Calculated properties

α-cristobalite SiO2(101) with 4.9 single silanols per nm², band of the Si-O stretch of O bonded to Hf and Si (mixed with the Hf-O stretch of O bonded to Hf and Si; motion of the slab's own bonds; one mode per cell) at the reacting site after the step O-HfCl3* + H2S → O-HfCl2(SH)* + HCl (earlier: HfCl4 binds at O-H and loses Cl as HCl), 1.6 nm² cell / rev-vdW-DF2 (remark: such values missed their lab check in r2SCAN+rVV10; the product may have lower forms) / harmonic frequency: 996 cm⁻¹